## a rearranged form of bare β-Si3N4(0001), after adsorbing 9.3 H per nm², 1.50 nm² cell
rev-vdW-DF2//r²SCAN+rVV10 results
remark: a rebuilt layer, which a real surface needn't reach
vacuum-level shift ΔE_vac from the unmodified surface, with the slab-interior potential as reference: -1.15 eV

## silicon dangling bond backed by one germanium, one oxygen and one silicon atom near the interface of HfO2/SiO2 on Si0.75Ge0.25(001) strained to the silicon lattice, 0.6 Å into the Si0.75Ge0.25 from interface 1, the upper (001) face of Si0.75Ge0.25 against SiO2, total charge 0, reaction: Si• + H2O → Si-OH + H
r²SCAN results
remark: one path at one site in one model; the released atom ends up bonded, not free; an end point may not be fully relaxed; not checked against measurements
transition-state energy, ETS, with the bare neutral dangling bond and H2O in the gas phase as the energy zero: 0.24 eV

## a Si vacancy with added H near the interface of Si3N4 on Si(001), 3.8 Å into the Si from interface 1
HISS results
remark: one site in one model; the defect moves or rebonds away from this site; includes a wider rearrangement of the stack; the carrier is trapped on other atoms nearby; the passivant doesn't stay bonded at the defect; not checked against measurements
H binding energy with respect to the isolated atom, Fermi energy at the centre of the Si band gap (positive if binding is favourable): 2.51 eV

## hydroxylated α-Al2O3(0001), with 15.3 bridging OH per nm², reaction O-H* + SiH3Me → O-SiH2Me* + H2 (first ligand exchange), in-plane supercell area of 1.37 nm²
transition-state theory on RPBE//r²SCAN+rVV10 results
remark: r2SCAN+rVV10 missed its lab check on barriers; a higher saddle may lie on the way
log10 of the reaction rate per free site (s⁻¹) from the gas phase at 1 Torr and 100 °C: -23.1
log10 of the reaction rate per free site (s⁻¹) from the gas phase at 1 Torr and 200 °C: -18.0
log10 of the reaction rate per free site (s⁻¹) from the gas phase at 1 Torr and 300 °C: -14.7
log10 of the reaction rate per free site (s⁻¹) from the gas phase at 1 Torr and 400 °C: -12.4

## clean Si(001)-(2×1) with a top layer of As, neutral Sn atom on Si's site, A = 2.36 nm² per surface cell
RPBE//r²SCAN+rVV10 results
remark: r2SCAN+rVV10 missed its lab check; includes a rearrangement of the surface
E(layer 3, under a dimer row) − E(layer 9): 0.26 eV

## amorphous InGaZnO4 (cooled at 3 K/ps), In atom (bonded to 6 O; to 7 O without the defect; 3.25 Å from the defect) at an O vacancy (charge +2; the missing O was bonded to 2 In and 1 Ga; nearest metals Ga at 2.3 Å, In at 2.5 Å, Zn at 2.6 Å, In at 2.9 Å and Zn at 3.2 Å)
r²SCAN results
remark: such values missed their lab check, which had only other elements; a learned potential made the glass; includes a lasting rearrangement of the glass
quadrupole coupling constant C_Q of ¹¹⁵In: -80 MHz
electric field gradient asymmetry parameter: 0.45

## TaCl5* → TaCl4* + Cl* on the Si-terminated TaSi2(10-12) surface with 6.5 CH3/nm² preadsorbed, in-plane cell area 1.53 nm²
r²SCAN+rVV10//rev-vdW-DF2 results
remark: the same calculation in rev-vdW-DF2 missed its lab check on clean surfaces' barriers; the surface itself rearranges; the layer rearranges into a higher form than its reference, and a lower one may exist; getting through the layer probably has a higher barrier; no saddle, and the path may rise further
barrier along the proposed path, relative to the adsorbed reactant: 0.69 eV
Ea,app along the proposed path (gas-phase reactant as reference): -0.07 eV

## α-quartz SiO2(0001) with 9.7 geminal silanols per nm², etch step (*O)SiF3 + CH2F2(g) → *OCH2F + SiF4(g) (CH2F2 breaking the last Si-O back bond; once the site has reacted with 1 HF), 1.44 nm² cell
rev-vdW-DF2//r²SCAN+rVV10 results
remark: not checked against measurements
E(separated products) − E(separated reactants): 0.03 eV

## a-Si2N2O slab carrying 1.7 NH2, 3.4 OH and 3.4 NH per nm² of surface, etch step (*NH)(*O)Si(OH)2 + H2O(g) → (*NH)Si(OH)3 + *OH (H2O breaking the Si-O back bond, with a neighbouring group of the surface as the proton's relay; once the site has reacted with 1 H2O), Si site, reactant r(Si-O) = 1.62, 1.63, 1.66 Å and r(Si-N) = 1.71 Å, rupture of the 1.66 Å bond, A_cell = 1.18 nm²
transition-state theory on RPBE//r²SCAN+rVV10 results
remark: r2SCAN+rVV10 missed its lab check on barriers; its edge-sharing tetrahedra may be unusually reactive; one patch of a glass that a learned potential made; one site of one small amorphous model; the surface is metastable, as it has a lower form
log10 of the reaction rate per free site in s⁻¹ from the gas phase at 1 Torr and 250 °C: -15.9
log10 of the reaction rate per free site in s⁻¹ from the gas phase at 1 Torr and 600 °C: -8.8
common logarithm of the rate coefficient in s⁻¹ for crossing the barrier from the adsorbed state at 25 °C: -24.7
common logarithm of the rate coefficient in s⁻¹ for crossing the barrier from the adsorbed state at 250 °C: -9.0
common logarithm of the rate coefficient in s⁻¹ for crossing the barrier from the adsorbed state at 600 °C: -0.7

## a-HfO2 surface at a coverage of 6.7 OH/nm², loss peak (mostly the O-H stretch of weakly hydrogen-bonded OH bonded to two Hf; the higher in wavenumber of 2 such) in the infrared difference spectrum (after less before, reacting groups only, field normal to the surface, 20 cm-1 line width) of the step O-HfCl3* + H2O → O-HfCl2(OH)* + HCl (earlier: HfCl4 binds at O-H and loses Cl as HCl), in-plane cell area of 1.2 nm²
r²SCAN+rVV10 results
remark: not checked against measurements; one small patch, and a learned potential made the glass; the product may have lower forms
IR intensity loss per cell (equivalent single line of the same peak height): 1.8 km/mol

## Ca-doped, O-deficient Pca2_1 HfO2 with Ca on 3.12% of cation sites and O vacancies on 1.56% (charge-compensating) plus 1.56% (uncompensated) of the O sites, σ = 0, Hf31CaO62 SQS (one configuration), monodomain, direction 1 = longest axis, direction 3 = +P defined from the fluorite structure
r²SCAN results
remark: not checked against measurements
e33: -1.24 C/m2
e31: -1.48 C/m2
e32: -1.34 C/m2
e15: -0.23 C/m2
e24: 0.61 C/m2

## HfSiO4 (space group I41/amd), F on O's site next to Y on Hf's site, charge -1, spin 1/2, about Cs symmetry, nucleus: Si with 4 O at 1.64 to 1.68 Å, 2.89 Å from the atom with the most spin
HSE results
remark: this charge is never the stable one; the isotropic part lacks core polarization
²⁹Si principal hyperfine coupling constant (smallest in magnitude): -17.5 MHz
middle principal silicon-29 HFC value by magnitude: -17.6 MHz
²⁹Si A-tensor eigenvalue of greatest magnitude: -41.9 MHz